Compound & Space group & System & Method & Remark & Mean density of states in a window of roughly ±0.2 eV centred on EF [states/eV per atom] \\
\hline
Zr2NiCu & P21/m & - & vdW-DF3-opt1 & - & 0.866 \\
TiVMoPt & F-43m & (110) surface, 8.7 Å film & r2SCAN meta-GGA & - & 0.869 \\
La₄HfAs₅ & #79 & (100) surface, film 14.1 angstroms in thickness & HSE06 hybrid DFT & - & 0.190 \\
Au₃Cu & #166 & (112̄0) surface, film 7.1 angstroms in thickness & DFT (PBEsol) & - & 0.291 \\
V₈Ir & #139 & (100) surface, film 17.8 angstroms in thickness & HSE06 hybrid DFT & - & 0.727 \\
TaRh₂Ga & #123 & (110) surface, film 4.1 angstroms in thickness & HSE06 hybrid DFT & - & 0.567 \\
Nb₂Pt & #140 & (101) surface, film 10.0 angstroms in thickness & DFT (PBEsol) & doubtful: this method may have relaxed the cell to another structure than the given one & 1.158 \\
PdCd & - & (110) slab, approx. thickness 11 Å, Ag instead of the outermost Cd & r2SCAN meta-GGA & doubtful & 0.299 \\
Rh₂Pt₇ & #162 & (101̄0) surface, film 4.1 angstroms in thickness & r2SCAN meta-GGA & - & 2.327 \\
MgHf₄In₅ & #123 & - & HSE06 hybrid DFT & - & 0.397 \\
LaZnAl & C2/m & (110) surface, 7.9 Å film & r²SCAN+SOC & - & 0.745 \\
SrCuBi & #187 & (112̄0) surface, film 13.6 angstroms in thickness & r²SCAN+rVV10+SOC & - & 0.180 \\